First-principles data

| compound | space group | case | functional | result | expt. |
|---|---|---|---|---|---|
| BiCaBS4 | #12 | 2D form, 2 layers thick | DFT (LDA) | average electron effective mass 0.37 m_0 | - |
| Ta3GeN | #63 | As dopant on a Ge site, 1 in every 6 substituted | DFT-HSE06 | substitutional energy 0.08 eV | - |
| 1T-TiS2 | #164 | Au dopant on a Ti site, 1 in every 9 substituted | rVV10 | density of electronic states g(E) within roughly 0.4 eV on either side of the Fermi level 0.349 states/eV per atom | - |
| GeBi2Te4 | #166 | - | mBEEF | theoretical max. energy gap near EF 0.723 eV; theoretical energy separation between the highest filled and lowest empty states 0.723 eV | band gap 0.18 eV |